Calculated properties

Compound & Space group & Case & Functional & Intermediate principal value of the double-force tensor [eV] & Greatest principal value of the double-force tensor [eV] \\
\hline
Ru & No. 194 & substitutional Si atom, 96 atoms in the defect-free supercell & r2SCAN & -2.7 & -0.5 \\
Mo & Im-3m & S on Mo's site, 108-site supercell & r2SCAN & -4.1 & -4.1 \\